Task: estimate the rev-vdW-DF2 result for an adlayer of atomic Cu on Al/Cu-terminated η2-CuAl(001) (axes b < c < a) (A = 1.23 nm²).
Answer: surface work function at 0.8 adsorbates/nm² 4.26 eV, mean Bader charge per adsorbate at 0.8 per nm² -0.80 e, surface work function at 8.1 adsorbates/nm² 4.90 eV, mean Bader charge per adsorbate at 8.1 per nm² -0.54 e, surface work function at 20.3 adsorbates/nm² 4.79 eV and mean Bader charge per adsorbate at 20.3 per nm² -0.21 e

Task: estimate the RPBE//rev-vdW-DF2 result for the surface reaction Si₂H₆(ads) → SiH₃SiH₂(ads) + H(ads) on Ni/Si-terminated NiSi(111) initially covered with PF₃ at 2.6 per nm² (A = 1.16 nm²) (remark: the layer rearranges into a higher form than its reference, and a lower one may exist; any barrier to entering the layer is left out).
Answer: apparent activation barrier, referenced to the gas-phase reactant 1.19 eV

Q: What does r2SCAN meta-GGA give for an O atom (bonded to 2 In, 1 Ga and 1 Zn; 2.74 Å from the defect) at interstitial H (charge -1; as a hydroxyl; nearest metals Zn at 2.2 Å, Zn at 2.4 Å, Zn at 2.5 Å, In at 3.0 Å and In at 3.1 Å) in amorphous oxide with a metal composition of In:Ga:Zn = 3:2:1 (remark: such values missed their lab check; a learned potential made the glass; the structure isn't a minimum in HSE06; it may ionize in a larger cell; metals trap two of the electrons, and in HSE06 such forms are almost never as stable as charge +1)?
A: The C_Q(¹⁷O) is 3.87 MHz and the quadrupolar asymmetry parameter η_Q is 0.34.

Task: estimate the HSE06-D3(BJ)//r2SCAN+rVV10 result for the etch step (*Si)GeH(OH)2 + H(g) → *Si• + GeH2(OH)2(g) (H• breaking the last Ge-Si back bond, from the Ge side) on Si(111), with one H on each top Si atom (1.15 nm² cell) (remark: this method missed its lab check on barriers; for an etchant aimed at that atom, though a free one may go elsewhere; no saddle was found; semilocal DFT tends to lower or remove radicals' barriers).
Answer: overall activation barrier including desorption (largest uphill energy difference from any state to a later one) 0.31 eV

Q: What does HSE06 hybrid DFT give for N replacing O, with added H, close to the interface of the a-SiO₂/a-InGaZnO₄ heterostructure, model no. 2 (3.5 Å into the a-InGaZnO₄ from interface 2) (remark: one site in one model; shallow levels aren't counted; the passivant doesn't stay bonded at the defect; includes a wider rearrangement of the stack; a more oxidized form may be more stable; a charge that is stable in HSE06 wasn't tried in r2SCAN; its depth differs with its charge)?
A: The thermodynamically stable charge state with E_F at the valence band maximum of amorphous InGaZnO₄ is 6 e and the q(E_F = E_CBM), a-InGaZnO₄ is 0.00 e.

Task: estimate the r2SCAN on HSE06 geometries result for a F substitutional on O neighboring a Ti substitutional on Hf in monoclinic hafnium(IV) oxide (charge -1, spin 1, on the O site with 3 Hf at a mean 2.08 Å, about C1 symmetry, nucleus: F with 2 Hf at 2.10 to 2.22 Å and 1 Ti at 2.22 Å, part of the defect, 2.22 Å from the atom with the most spin) (remark: in a test radical the isotropic part was over 25% off the all-electron value).
Answer: Fermi contact hyperfine constant for ¹⁹F 12.3 MHz and anisotropic ¹⁹F hyperfine constant b (A∥ = a + 2b) 5.41 MHz

Task: estimate the DD-PBE0 on HSE06 geometries result for a Cu substitutional on Sn in rutile tin(IV) oxide in #136 (charge 0, spin 3/2, about C2v symmetry, nucleus: Sn with 6 O at 2.05 to 2.08 Å, 3.69 Å from the atom with the most spin, mean of 4 alike) (remark: the ground state is unsure).
Answer: Voronoi spin population of the atom 0.001 electrons

Task: estimate the optB86b-vdW on r2SCAN geometries result for interstitial Co in W2N in I41/amd (remark: not checked against measurements; the host's order may not be its lowest; a lower, disordered structure isn't counted).
Answer: Co defect formation energy (reference: elemental bulk Co) 2.98 eV

Q: What does optB86b-vdW on r2SCAN geometries give for solute Os atoms in pentatitanium trisilicide (Ti₅Si₃) in #193 (chemical potentials bounded by the elemental phases or spontaneous vacancy formation, competing compounds not considered) (remark: not checked against measurements; a lower, disordered structure isn't counted; this route is in doubt)?
A: The activation energy for interstitial diffusion at equilibrium under Ti-rich conditions, referenced to the most stable site is 2.04 eV and the activation energy for interstitial diffusion at equilibrium under Si-rich conditions, referenced to the most stable site is 2.71 eV.

Task: estimate the r2SCAN+rVV10//rev-vdW-DF2 result for SiH₃CH₃* on Si-terminated TaSi₂(101̄2) precovered by CH₃* at 7.9 nm⁻² (A = 1.53 nm²) (remark: the same calculation in rev-vdW-DF2 missed its lab check on clean surfaces; the surface itself rearranges; the layer rearranges into a lower form than its reference; an adsorbed state may be short-lived).
Answer: chemisorption or physisorption energy (negative if bound) -0.14 eV

Q: What does r2SCAN meta-GGA give for a Si substitutional on Y neighboring a missing O atom in C-type yttrium sesquioxide (charge state -1, at the Y site coordinated by 6 O at 2.25–2.33 Å) (remark: such values missed their lab check, which had only other elements)?
A: The initial-state Y 3d BE shift vs. pristine bulk (one atom, 4.2 Å from defect center) is -0.51 eV and the initial-state Y 3d BE shift vs. pristine bulk (one atom, 5.0 Å from defect center) is -0.46 eV.

Q: What does r2SCAN meta-GGA give for a-In-La-O with an In:La atomic ratio of 5:1 (remark: a learned potential made the glass; not checked against measurements; sensitive to soft modes)?
A: The ionic part of the static dielectric constant is 12.9.

Task: estimate the HSE06 ΔSCF on r2SCAN geometries result for an O substitutional on P neighboring a Sn substitutional on In in zinc-blende indium monophosphide in #216 (charge 0, atom: O with 3 In at 2.17 Å, part of the defect) (remark: such values missed their lab check; one k-point can split like atoms by about 0.3 eV).
Answer: O 1s XPS chemical shift vs. O on the P site (q = +1) -1.12 eV

Q: What does r2SCAN meta-GGA give for interstitial N next to a vacancy of Ru in Ru in P63/mmc (remark: not checked against measurements)?
A: The formation energy above that of the most favorable N site is 1.52 eV.

Q: What does ωB97X-D3(BJ) give for gaseous Mn(OH)(Me-amd) (name: (N,N'-dimethylacetamidinato)(hydroxo)manganese)?
A: The Hirshfeld charge on Mn is 0.50 e, the OH group charge (Hirshfeld) is -0.33 e, the Hirshfeld population analysis charge on the N,N'-dimethylacetamidinato ligand is -0.17 e, the Hirshfeld spin population ρ_spin(Mn) is 4.67, the Hirshfeld spin on the coordinated OH group is 0.14 and the Hirshfeld spin population on the N,N'-dimethylacetamidinato ligand is 0.19.

Task: estimate the BEEF-vdW on rescaled rev-vdW-DF2 geometries result for a single Pd_Co substitutional defect in the first atomic layer of ferromagnetic Co(0001) (remark: the same calculation in rev-vdW-DF2 missed its lab check on pure metals).
Answer: Pd-for-Co substitutional energy E_subst (reference states: pure solid Pd, pure ferromagnetic solid Co) -0.26 eV and segregation energy E_seg with respect to the same type of site at a depth of 4.0 Å (negative if this site is favoured) -0.68 eV